Simulation summary

[DD-RSH-CAM] zircon-type O4SiZr, substitutional Ga impurity at the Zr site: closest gallium–oxygen distance, charge state +1 = 1.93 Å, Ga displacement from the ideal lattice site, charge state +1 = 0.44 Å, closest gallium–oxygen distance, charge state -1 = 2.06 Å, Ga displacement from the ideal lattice site, charge state -1 = 0.05 Å, closest gallium–oxygen distance, charge state -3 = 2.33 Å, Ga displacement from the ideal lattice site, charge state -3 = 0.00 Å
[HSE06-D3(BJ)//r2SCAN+rVV10] (111) face of silicon with all top-layer atoms singly terminated by CH3, etch step (*Si)3Si(CH3) + HF(g) → (*Si)2SiF(CH3) + *SiH (HF breaking the Si-Si back bond), 1.15 nm² cell (remark: r2SCAN+rVV10 missed its lab check on barriers; a lower path may exist): barrier height ΔE‡ above the adsorbed pre-reaction complex = 2.57 eV, transition state energy ETS referenced to the free reactants = 2.43 eV, reverse barrier = 2.11 eV
[r2SCAN+rVV10] Sn_Hf in free-standing monolayer 1T-HfS2 (remark: such values missed their lab check): acceptor ionization energy (−/0) = 1.48 eV, E_CBM - E(−/0) = 0.14 eV, vacuum-aligned ε(0/-1) = -5.22 eV, E(2−/−) - E_VBM = 1.90 eV, E_CBM - E(2−/−) = -0.28 eV, vacuum-aligned ε(-1/-2) = -4.80 eV
[r2SCAN+rVV10] initially bare Al(100), after adsorbing 25.1 H per nm², 1.27 nm² cell (remark: a rebuilt layer, which a real surface needn't reach): ⟨q_Bader⟩ before modification, lifted surface Al bonded to 5 added H = 0.00 e, ⟨q_Bader⟩ after modification, lifted surface Al bonded to 5 added H = 2.32 e, Al–Al distance prior to modification, averaged over the intact back bonds of a lifted surface Al that ends up bound to 5 added H = 2.820 Å, mean Al–Al back-bond length after modification (intact bonds, lifted surface Al bound to 5 added H) = 3.087 Å
[ωB97M-V/SMD//B3LYP-D4] hydrolytic splitting of the silicon–oxygen bond of Si(OCH2CH3)3-OCH2CH3 with water as solvent, 3 further explicit waters, in pure water, associative path (remark: this method missed its lab check): ΔGRC relative to isolated reactants (T = 25 °C) = 13.6 kJ/mol, Gibbs free energy of the first transition state (Si-O bond formation and 3 H transfers) relative to the separated reactants at 25 °C = 99.5 kJ/mol, G(first intermediate, adduct) − G(separated reactants) at 25 °C = 51.6 kJ/mol, Gibbs free energy change from the separated reactants to the second intermediate, an adduct, at 25 °C = 101.2 kJ/mol, G(product complex) − G(separated reactants) at 25 °C = 4.7 kJ/mol
[harmonic transition-state theory on optB88-vdW//rev-vdW-DF2] dissociation of adsorbed PF2 into adsorbed PF and F on Co(0001) (remark: the same calculation in rev-vdW-DF2 missed its lab check on barriers): 200 °C forward rate constant, log10(k/s⁻¹) = 5.4, 300 °C forward rate constant, log10(k/s⁻¹) = 6.8, 400 °C forward rate constant, log10(k/s⁻¹) = 7.7, common logarithm of the rate constant of the back reaction in s⁻¹ per site, at 300 °C and unit coverages = 5.8
[scalar-relativistic CCSD(T)] Si–Sn pair (neutral atoms, isolated), lowest electronic state found, classical scattering by the repulsive part of the potential, by centre-of-mass energy (remark: not checked against measurements): transport cross section at 100 eV = 3.86 Å², transport cross section at 300 eV = 2.35 Å², transport cross section at 1000 eV = 1.23 Å²
[scalar-relativistic r2SCAN] In–Re pair (neutral atoms, isolated), lowest electronic state found, the interaction energy over the bare nuclei's repulsion (remark: not checked against measurements): ratio of the interatomic potential to the unscreened nuclear Coulomb repulsion at 0.4 Å = 0.0615, ratio of the interatomic potential to the unscreened nuclear Coulomb repulsion at 0.45 Å = 0.0478, ratio of the interatomic potential to the unscreened nuclear Coulomb repulsion at 0.5 Å = 0.0378, ratio of the interatomic potential to the unscreened nuclear Coulomb repulsion at 0.6 Å = 0.0247, ratio of the interatomic potential to the unscreened nuclear Coulomb repulsion at 0.7 Å = 0.0165, ratio of the interatomic potential to the unscreened nuclear Coulomb repulsion at 0.8 Å = 0.0111
[HSE06-D3//r2SCAN+rVV10] Pt(MeCp)Me3 adsorbed on bare InP(110), coverage 0.68 per nm², intact (remark: the same calculation in r2SCAN+rVV10 missed its lab check; partly dissociated, with a bond stretched by over 18%): ΔE_ads (negative means binding) = -1.53 eV
[LDA] wurtzite Al0.75Sc0.25N with 8.33% La on the cation sublattice, (0001) film at -1% biaxial strain, one quasi-random Al32Sc12La4N48 cell (remark: not checked against measurements): ε11^S (static, ⊥ c) = 11.25, εzz (static, z ∥ c) at constant strain = 15.06
[RPBE//rev-vdW-DF2] H transfer from adsorbed CH3CH2CH to the Si/Ti-terminated C54-TiSi2(131) surface (unit cell with a < b < c) to give CH3CH2C* and H*: activation energy (Ea) relative to the adsorbed reactant state = 0.88 eV
[optB86b-vdW] antiparallel bilayer of MoSe2 in AbA CbC stacking, sites lettered from the bottom, anions in capitals (remark: not checked against measurements): energy of the valence band top measured from the vacuum level above = -5.369 eV, CB edge position vs. top vacuum level = -4.093 eV
[LAK on r2SCAN geometries] amorphous In-Ga-Zn-O (In:Ga:Zn = 1:4:1), O vacancy (charge +1; the missing O was bonded to 3 Ga; nearest metals Ga at 1.7 Å, Ga at 1.9 Å, Ga at 2.6 Å, Zn at 3.4 Å and Ga at 3.4 Å) (remark: not checked against measurements; a learned potential made the glass; this form is never the stable one in HSE06): square root of the second central moment of the full EPR spectrum due to In, Ga and H hyperfine interactions = 59.5 mT, second-moment width √M2 of the full In, Ga and H ESR hyperfine envelope omitting the nucleus with the largest share of M2 = 22.1 mT, spin participation ratio (as a fraction of a cell of about 170 atoms) = 0.043
[HSE06] wurtzite AlN [P6_3mc, no. 186], complex of an Al vacancy and a substitutional B impurity at the Al site, charge 0, spin 3/2, about C1 symmetry, nucleus: N with 3 Al at 1.86 to 1.88 Å, 3.76 Å from the atom with the most spin: principal component of A(¹⁴N) with the smallest absolute value = -0.19 MHz, ¹⁴N principal hyperfine coupling constant (middle by magnitude) = -0.23 MHz, A(¹⁴N) principal value (largest in magnitude) = 31.2 MHz, core-polarization contribution to the ¹⁴N isotropic hyperfine coupling constant = -10.5 MHz
[HSE06 + Boltzmann transport with a constant mean free path] sudburyite (PdSb) [P63/mmc], r2SCAN structure (remark: the same calculation in r2SCAN missed its lab check): 295 K Hall concentration (unsigned, from the mean Hall coefficient) = 6.54 ×10²² cm⁻³, Hall mobility per nanometre of carrier mean free path (T = 295 K) = 0.928 cm2/V·s
[r2SCAN-D4//ωB97X-D3(BJ)] gas-phase dissociative electron attachment e⁻ + Nb(OEt)2 → Nb(OEt)⁻ + OEt (remark: not checked against measurements; a structure keeps a stray imaginary mode): thermochemical threshold Eth(0 K) = 4.44 eV
[r2SCAN+rVV10//rev-vdW-DF2] reaction [ScCl3]2(g) → 2 ScCl3(s) (remark: this method missed its lab check, putting depositions too far uphill): electronic energy change of the reaction, ΔE = -3.13 eV, Gibbs reaction energy at 200 °C, all gases at 1 bar each = -1.87 eV, Gibbs reaction energy at 300 °C, all gases at 1 bar each = -1.63 eV, Gibbs reaction energy at 400 °C, all gases at 1 bar each = -1.38 eV
[ωB97X-D3(BJ)] gaseous Ir(MeCp)(C2H4)2⁺, doublet, cation of: bis(ethylene)(methylcyclopentadienyl)iridium: lowest Hirshfeld spin population on one ethylene ligand = 0.12, highest Hirshfeld spin population on one ethylene ligand = 0.13
[ωB97M-V//ωB97X-D3(BJ)] unimolecular gas-phase decomposition of Al(NH3) to Al + NH3 (remark: not checked against measurements; a structure keeps a stray imaginary mode): bond dissociation energy at 0 K = 0.45 eV
[r2SCAN+rVV10] one Fe atom on a perfect, vacancy-free 1T-TiS2 ML sheet (freestanding) (remark: this method missed its lab check): maximum binding energy over all sites, relative to the free atom (positive = bound) = 4.26 eV, energy at the penetration transition state, referenced to the free atom = -2.33 eV, relative energy of the deepest site (zero: Fe atom in its bulk) = 0.62 eV, transition-state energy of through-layer migration, bulk iron as reference = 2.56 eV
[LAK on r2SCAN geometries] GaN (P63mc) with Be on 2.78% of the Ga sites (1.2×10²¹ cm⁻³), periodic array of neutral dopants, at the undoped r2SCAN lattice, no spin-orbit coupling (remark: the same calculation in HSE06 missed its lab check): doping-induced increase in optical bandgap = 0.269 eV, hole optical mass = 1.49 m0, unscreened plasma frequency = 1.06 eV
[harmonic transition-state theory on rev-vdW-DF2] the reaction SiBrI* → SiI* + Br* on Si-terminated hexagonal MoSi2(10-11) (remark: this method missed its lab check on barriers; the surface itself rearranges): 200 °C forward rate constant, log10(k/s⁻¹) = 10.5, 300 °C forward rate constant, log10(k/s⁻¹) = 10.8, 400 °C forward rate constant, log10(k/s⁻¹) = 11.0, common logarithm of the rate constant of the back reaction in s⁻¹ per site, at 300 °C and unit coverages = 6.6
[r2SCAN+rVV10] bare MgO(100), surface Mg atom (bonded to 5 O; 2.2 Å below the adsorbate-free surface's top heavy atom) beside the adsorbed product of the step SiMe3(NMe2) → SiMe3* + NMe2*, coverage 0.71 per nm² (remark: the product may have lower forms): shortest Mg–O bond = 2.03 Å, Mg-O bond length (max) = 2.08 Å
[ωB97M-V//r2SCAN+rVV10 with a CCSD(T) cluster correction] hydroxylated α-cristobalite SiO2(101) with 4.9 single silanols per nm², reaction O-MoCl2(OH)2* + H2O → O-MoCl(OH)3* + HCl (co-reactant's ligand exchange; following O-H* + MoCl5 → O-MoCl4* + HCl and then O-MoCl4* + H2O → O-MoCl3(OH)* + HCl and then O-MoCl3(OH)* + H2O → O-MoCl2(OH)2* + HCl; the grafted Mo is bonded to one O of the surface), 1.63 nm² cell (remark: not checked against measurements; other bonds change too): reaction energy ΔE, separated reactants → separated products = 0.20 eV, pre-desorption reaction energy, from separated reactants to adsorbed products = -0.12 eV, desorption energy E_des (gaseous product) = 0.32 eV